Within r2SCAN+rVV10, the band of the antisymmetric Si-C stretch of CH3 bonded to Si (mixed with the motion of the slab's own bonds; rock of CH3 bonded to Si; 2 modes per cell) at the reacting site before the step O-SiMe3* + ZrCl4 → O-ZrCl3* + SiMe3Cl (earlier: SiMe3(NMe2) binds at O-H and loses NMe2 as HNMe2) on (101) surface of α-cristobalite SiO2 with 4.9 Q³ silanols/nm² (1.6 nm² cell) (remark: such values missed their lab check in r2SCAN+rVV10; less sure, as it couples to atoms that were held) is found to have an ω_harm (intensity-weighted mean) of 690 cm-1 and a harmonic freq. (deuterated, H → D) of 589 cm-1.